At the harmonic transition-state theory on rev-vdW-DF2 level, the reaction Mo((CH3)3CN)2(N(CH3)2)2* → Mo(CH3C(CH2)(CH3)N)((CH3)3CN)(N(CH3)2)2* + H* on Si-terminated Mo3Si(110) (remark: this method missed its lab check on barriers) shows a log10 of the forward rate constant in s⁻¹ at 200 °C of -3.6, a log10 of the forward rate constant in s⁻¹ at 300 °C of -0.6 and a log10 of the forward rate constant in s⁻¹ at 400 °C of 1.4. At the HSE level, an Au_Ga center in GaN (charge 0, spin 1, about Cs symmetry, nucleus: Ga with 4 N at 1.94 to 1.95 Å, 3.24 Å from the atom with the most spin, mean of 2 alike) (remark: the ground state is unsure; the isotropic part lacks core polarization) shows a ⁶⁹Ga principal hyperfine coupling constant (smallest in magnitude) of -25.5 MHz, a ⁶⁹Ga A-tensor eigenvalue of intermediate magnitude of -26.1 MHz and a largest-magnitude principal value of the ⁶⁹Ga hyperfine tensor of -27.1 MHz. According to PBEsol on HSE06 geometries, a nearest-neighbor H_i–Si_Hf pair in HfSiO4 [I4_1/amd] (charge 0, spin 1/2, about C1 symmetry, nucleus: O with 1 H at 0.98 Å, 1 Si at 1.64 Å and 1 Hf at 2.28 Å, 2.87 Å from the atom with the most spin) (remark: this charge is never the stable one) has an isotropic ¹⁷O HFCC of -38.2 MHz, an electron–nuclear dipolar coupling constant T for ¹⁷O (A∥ = A_iso + 2T) of -4.65 MHz, an e²qQ/h for ¹⁷O of -5.89 MHz and an atomic spin population (Voronoi partitioning) of 0.026 electrons. According to PBEsol on HSE06 geometries, a nearest-neighbor W_Hf–Al_Hf pair in monoclinic HfO2 [P2_1/c] (charge 0, spin 1/2, about C1 symmetry, nucleus: O with 1 W at 1.96 Å and 2 Hf at 2.13 to 2.17 Å, 1.96 Å from the atom with the most spin) has an isotropic ¹⁷O HFCC of 1.92 MHz, an electron–nuclear dipolar coupling constant T for ¹⁷O (A∥ = A_iso + 2T) of -6.99 MHz, an e²qQ/h for ¹⁷O of -3.27 MHz and an atomic spin population (Voronoi partitioning) of 0.051 electrons. At the r²SCAN+rVV10 on rescaled r²SCAN geometries level, Ar trapped at a vacancy of Si in TiSi2 [Cmcm] (the lowest of the inequivalent Si sites) (remark: not checked against measurements; the lowest interstitial has a host atom off its site, which may take a high barrier to reach; the small cell strains the interstitial, raising its energy; includes the vacancy's move to another kind of site) shows a log10 of the vacancy concentration per host atom required to trap 50% of the Ar at 100 °C of -63.9, a log10 of the vacancy concentration per host atom required to trap 50% of the Ar at 400 °C of -35.6 and a log10 of the vacancy concentration per host atom required to trap 50% of the Ar at 800 °C of -22.4. At the HSE level, a nearest-neighbor Si_La–F_O pair in hexagonal La2O3 (charge +1, spin 1/2, on the O site with 6 La at a mean 2.73 Å, about C1 symmetry, nucleus: La with 7 O at 2.33 to 2.77 Å, 6.69 Å from the atom with the most spin) (remark: hardly checked against measurements for such a metal; this charge is never the stable one; the cell is far too small for this state; the orbital term is left out, and may be large; the isotropic part lacks core polarization) shows an isotropic hyperfine constant a_iso of ¹³⁹La of 24.6 MHz and an anisotropic ¹³⁹La hyperfine coupling constant b (A∥ = a + 2b) of -0.39 MHz. According to RPBE on r²SCAN geometries, dissolved Sn in TaN [P-62m] (rich limits set by the pure elements or spontaneous vacancies, ignoring other compounds) (remark: not checked against measurements; may not be converged with the cell's size; this route is in doubt) has an equilibrium activation energy for diffusion by the interstitial mechanism, relative to its most stable site (Ta-rich limit) of 10.37 eV and an equilibrium activation energy for diffusion by the interstitial mechanism, relative to its most stable site (N-rich limit) of 12.33 eV. According to r²SCAN molecular dynamics, the recoil ejection of InF from the surface of initially bare amorphous InGaZnO4, with O replaced by 2 F at 7.7 per nm² (kick along the outward normal to the group InF as a whole with ligands that it shared with its neighbours, which has 2 In-O, 3 In-F and 1 F-Zn bonds to the surface and whose In lies 1.78 Å below the highest atom, 1.16 nm² cell at 0 K) (remark: not checked against measurements; may be off, as the trajectory didn't conserve energy well; it passes close to another atom; a learned potential made the glass; the threshold for a recoil of one of its atoms alone could be quite different) has a recoil energy threshold for removal of In as InF3 of 9.26 eV. According to HSE, Fe on C's site in C [Fd-3m] (in its lowest form at each charge) has an ε(+1/0) − E_VBM at ΔV/V = -1.5% (hydrostatic) of 0.354 eV, an ε(+1/0) − E_VBM at ΔV/V = +1.5% (hydrostatic) of 0.371 eV, an E_v-referenced +1/0 charge-state transition energy at -2% biaxial strain in the (001) plane, most favourable orientation of 0.288 eV, an E_v-referenced +1/0 charge-state transition energy at +2% biaxial strain in the (001) plane, most favourable orientation of 0.175 eV, a Fermi level above E_V at which the stable charge state changes between +1 and 0, for the lowest-energy defect orientation at -1% strain under uniaxial stress along [110] of 0.329 eV and a Fermi level above E_V at which the stable charge state changes between +1 and 0, for the lowest-energy defect orientation at +1% strain under uniaxial stress along [110] of 0.315 eV. At the PBE0-D3(BJ)//ωB97X-D3(BJ) level, the gas-phase dissociation Ti(CH2Ph)Cl3 → TiCl3 + CH2Ph (remark: not checked against measurements) shows a BDE at 0 K of 1.79 eV. At the r²SCAN+rVV10 level, the band of the antisymmetric deformation of CH3 bonded to two Ru (mixed with the umbrella of CH3 bonded to two Ru; the higher in wavenumber of 2 such; one mode per cell) at the reacting site after the step AlMe3 → AlMe2* + Me* on bare (0001)-oriented Ru (1.0 nm² cell) (remark: not checked against measurements; the product may have lower forms) shows an infrared intensity I_⊥ (per cell, field perpendicular to the surface plane) of 0.1 km/mol. According to HSE06 ΔSCF on r²SCAN+rVV10 geometries, a C atom (in C4H10AlO; bonded to 3 H and Al) of the adsorbed product of the step O-H* + AlMe2(OiPr) → O-AlMe(OiPr)* + CH4 on hydroxylated wurtzite ZnO(10-10) with 3.0 terminal OH, 3.0 bridging OH and 3.0 H2O per nm² (coverage 0.75 per nm²) (remark: its lab check passed, but had no case like this; the product may have lower forms) has a BE(C 1s) relative to E_vac of the surface prior to adsorption (single-line experimental calibration) of 288.38 eV.